Computed values

Task: estimate the HSE06 hybrid DFT result for PdSnTe (space group F4̄3m).
Answer: formation energy -0.4 eV per atom

Q: What does DFT (PBEsol) give for columbite-type SnO₂ (under +3.6% shear between [010] and [100])?
A: The energy relative to the unstrained structure is 5.527 meV/atom and the τ is 4.116 GPa.

Task: estimate the r2SCAN+D3(BJ)-ATM result for Ti₃RuCu₄ (space group P4/mmm).
Answer: average volume per atom 13 A^3/atom

Q: What does HSE06 hybrid DFT give for Cu₂CdSiS₂Se₂ (space group Fmm2) (at 1 GPa)?
A: The unit-cell parameter a is 7.864 Å, the lattice parameter b is 7.936 Å, the c-axis length is 10.63 Å, the calculated density is 4.904 g/cm³, the avg. NN distance r_NN is 2.274 Å and the d_min(Cd–first shell) is 2.576 Å.

Task: estimate the DD-r2SCANH result for RbGaC2O6 (space group R-3) (on the lattice of RbAlC2O6).
Answer: computed smallest direct gap 9.350 eV

Q: What does MACE-MPA-0 (machine-learned potential) give for YCo₂Ge₂ (space group I4/mmm) (+1.5% (001) biaxial strain) (remark: without LO-TO splitting)?
A: The highest Γ-point phonon frequency is 269 cm⁻¹.

Q: What does DFT (PBEsol) give for SrGeAs₂O₈ (space group C2/m)?
A: The electron effective mass m* is 0.44 m0.

Task: estimate the PET-OMAD-S (machine-learned potential) result for Pt₃Pd₅ (space group R3̄m).
Answer: formation energy 0.0 eV per atom

Task: estimate the r2SCAN meta-GGA result for Hf₃TiC₂Si₂ (space group P3m1).
Answer: calculated density 9.286 g/cm³, avg. NN distance r_NN 2.360 Å, unit-cell parameter a 3.220 Å, c-axis length 13.21 Å and mean bond length between the Ti site and its 3 nearest neighbours 2.175 Å

Task: estimate the r2SCAN meta-GGA result for V₂Fe (space group Cmcm) (in the Ti₂Fe lattice) (remark: doubtful).
Answer: computed band-gap energy 0.0 eV

Task: estimate the PET-OMat-S (machine-learned potential) result for Ag₃TaTe₄ (space group P4̄3m).
Answer: formation energy -0.2 eV per atom

Task: estimate the DFT (PBEsol) result for Sc₂InGaN₄ (space group C2/m) (remark: without LO-TO splitting).
Answer: highest Γ-point phonon frequency 623 cm⁻¹